Within DFT-r2SCAN, ordered BaZn2Ga0.5Al1.5 in P-4m2, no. 115 is found to have a nearest-neighbour bond length d(Zn–Al) of 2.63 Å, a nearest-neighbour bond length d(Zn–Ga) of 2.67 Å and a nearest-neighbour bond length d(Ba–Zn) of 3.45 Å.
Within DFT-HSE06, CaAg2V4O12 in P4/nbm, no. 125 is found to have a computed bandgap energy of 3.12 eV.
Within DFT-r2SCAN, perovskite calcium metaplumbate is found to have a r2SCAN gap without SOC of 1.22 eV.
Within DFT-r2SCAN, LiRhZnSn in F-43m is found to have a mean Li Bader volume of 3.2 Å³, a mean Rh Bader volume of 21.1 Å³, a mean Zn Bader volume of 14.8 Å³ and a mean Sn Bader volume of 21.4 Å³.
Ca2Pd4P3 in I-4m2, no. 119 was studied in DFT-r2SCAN, where its unscreened Drude plasma energy equals 3.35 eV, its unscreened plasma energy (minimum over polarisation directions) equals 2.14 eV, its LSPR quality factor −ε′/ε″ (λ = 633 nm) equals 0.06, its solar absorptance at zero transmittance equals 49 %, its VLT (10 nm film) equals 36 % and its mean interband ε″ (800–2500 nm) equals 23.
Within r2SCAN+rVV10, CuMg2InSe4 in Cm is found to have an abs(CQ) for In of 117 MHz and an In NQR frequency ν_NQR (highest line) of 19.4 MHz.
Within DFT-r2SCAN, Mg4PdSb in C2/c, no. 15 is found to have a reflectance at a wavelength of 450 nm of 61 %, a reflectance at a wavelength of 550 nm of 60 %, a reflectance at a wavelength of 633 nm of 62 % and a reflectance at a wavelength of 650 nm of 62 %.
C10H6O6 in C2/c was studied in r2SCAN+rVV10, where its ΔHf equals -0.47 eV atom⁻¹.
Within DFT-r2SCAN, MoCuP2 in P63/mmc, no. 194 is found to have a density of states at the Fermi level of 0.33 per eV per atom.
Within DFT-r2SCAN, Mg7In2Ga in P3m1, no. 156 is found to have a V/N of 23.3 Å³/atom.
Zr2NiSiP in P63/mmc, no. 194 was studied in DFT-r2SCAN, where its number of 4d electrons per zirconium atom in filled states equals 3.1, its band center ε_4d − EF of occupied Zr states equals -2.56 eV, its number of 3d electrons per nickel atom in filled states equals 8.9, its band center ε_3d − EF of occupied Ni states equals -1.97 eV, its number of 3p electrons per silicon atom in filled states equals 3.2 and its band center ε_3p − EF of occupied Si states equals -3.04 eV.
YSc5Ni4 in P4/mmm, no. 123 was studied in DFT-r2SCAN, where its density of states at the Fermi level equals 0.87 per eV per atom.
Within DFT-r2SCAN, Sr8Mn2PtN8 in C2/m is found to have a ΔHf of -0.86 eV atom⁻¹.
Within DFT-r2SCAN, SrCa2GaO in P4/mmm, no. 123 is found to have a Fermi-level DOS projected onto Sr 4d orbitals (per eV per Sr atom) of 0.74, a Fermi-level DOS projected onto Ca 3d orbitals (per eV per Ca atom) of 0.31, a Fermi-level DOS projected onto Ga 4s orbitals (per eV per Ga atom) of 0.013, a Fermi-level DOS projected onto Ga 4p orbitals (per eV per Ga atom) of 1.34 and a Fermi-level DOS projected onto O 2p orbitals (per eV per O atom) of 0.008.
Within DFT-r2SCAN, Ba6Au2Al in Immm, no. 71 is found to have a computed bandgap energy of 0.00 eV.
Within r2SCAN+U, Ni3TiSb2(PO4)6 in R3, no. 146 is found to have a number of 3d electrons per nickel atom in filled states of 8.2, a DOS-weighted average of E − E_VBM over occupied Ni 3d states of -2.50 eV, a number of 3d electrons per titanium atom in filled states of 1.9, a DOS-weighted average of E − E_VBM over occupied Ti 3d states of -4.56 eV, a number of 5s electrons per antimony atom in filled states of 1.3 and a DOS-weighted average of E − E_VBM over occupied Sb 5s states of -7.37 eV.
Cs2Rb2IrO4 in C2/m, no. 12 was studied in DFT-r2SCAN, where its Ir-projected spin moment magnitude from a calculation with spin-orbit coupling equals 1.11 μ_B and its O-projected spin moment magnitude from a calculation with spin-orbit coupling equals 0.27 μ_B.
Within DFT-r2SCAN, LaTeF in P63/mmc, no. 194 is found to have a Vzz(La) of 10.0 ×10²¹ V/m², an EFG asymmetry parameter η at the La site of 0.00, an abs(CQ) for La of 50.0 MHz, a La NQR frequency ν_NQR (highest line) of 10.7 MHz, a Vzz(Te) of 9.00 ×10²¹ V/m² and an EFG asymmetry parameter η at the Te site of 0.00.
Within DFT-r2SCAN, Mg2Zn2In in Cmmm, no. 65 is found to have an imaginary part of the interband dielectric function at 0.5 eV of 84, an imaginary part of the interband dielectric function at 0.75 eV of 45, an imaginary part of the interband dielectric function at 1 eV of 39, an imaginary part of the interband dielectric function at 1.25 eV of 30, an imaginary part of the interband dielectric function at 1.5 eV of 21 and an imaginary part of the interband dielectric function at 2 eV of 26.
ScTi2NbN4 in P2/m, no. 10 was studied in DFT-r2SCAN, where its reflectance at a wavelength of 450 nm equals 23 %, its reflectance at a wavelength of 550 nm equals 73 %, its reflectance at a wavelength of 633 nm equals 83 % and its reflectance at a wavelength of 650 nm equals 84 %.
MgHfGa6 in P4/mmm was studied in DFT-r2SCAN, where its number of 5d electrons per hafnium atom in filled states equals 3.3, its band center ε_5d − EF of occupied Hf states equals -2.70 eV, its number of 4s electrons per gallium atom in filled states equals 1.1, its band center ε_4s − EF of occupied Ga states equals -6.24 eV, its number of 4p electrons per gallium atom in filled states equals 2.1 and its band center ε_4p − EF of occupied Ga states equals -4.05 eV.
NiPd2Se4 in C2/m, no. 12 was studied in DFT-r2SCAN, where its real permittivity ε′ at 633 nm equals -12 and its imaginary relative permittivity (2nk) at 633 nm equals 15.
Within DFT-HSE06, Sr2NbVO6 in I4/m, no. 87 is found to have a computed Eg (direct) of 1.80 eV.
ZrAgAuZn in F-43m, no. 216 was studied in DFT-r2SCAN, where its CIELAB lightness equals 75, its color coordinate a* equals -1, its CIE 1976 b* coordinate equals -2 and its C* (CIELAB color) equals 2.
Ca2LaPaBi4 in P2/m, no. 10 was studied in r2SCAN+rVV10, where its hole effective mass along a direction 7° from [101] equals 0.22 m0, its effective mass of holes in the b direction equals 0.97 m0 and its hole effective mass along a direction 8° from [10−1] equals 4.9 m0.
Within DFT-r2SCAN, Rb2Ga2O(BO3)2 in P21/c, no. 14 is found to have a number of 4p electrons per rubidium atom in filled states of 6.0, a DOS-weighted average of E − E_VBM over occupied Rb 4p states of -8.75 eV, a number of 4s electrons per gallium atom in filled states of 0.5, a DOS-weighted average of E − E_VBM over occupied Ga 4s states of -5.97 eV, a number of 4p electrons per gallium atom in filled states of 0.8 and a DOS-weighted average of E − E_VBM over occupied Ga 4p states of -3.57 eV.
Within DFT-r2SCAN, Ba6O3NF2 in C2/m, no. 12 is found to have an absorption cross section per particle volume (C_abs/V) for a small sphere immersed in water, 400 to 700 nm of 5.9 μm²/μm³ and an absorption cross section per particle volume (C_abs/V) for a small sphere immersed in water, 700 to 1350 nm of 24 μm²/μm³.
Within DFT-r2SCAN, Rh4PdIn5 in P4/mmm is found to have a CIELAB lightness of 73, a color coordinate a* of 2, a CIE 1976 b* coordinate of 4 and a C* (CIELAB color) of 5.
Sc2Ti4O9 in Cc, no. 9 was studied in r2SCAN+U, where its elastic modulus c46 equals 3.8 GPa.
Within r2SCAN+U, Ba2VF6 in P21/c, no. 14 is found to have a bulk modulus B0 of 40 GPa.
Within DFT-r2SCAN, Na2HoBiS4 in P2/m, no. 10 is found to have a nearest-neighbour bond length d(Ho–S) of 2.74 Å, a nearest-neighbour bond length d(Bi–S) of 2.81 Å and a nearest-neighbour bond length d(Na–S) of 2.88 Å.
Within r2SCAN+rVV10, Li2AtBr in P3m1, no. 156 is found to have an energy separation ΔE to the next valence band of 0.00 eV.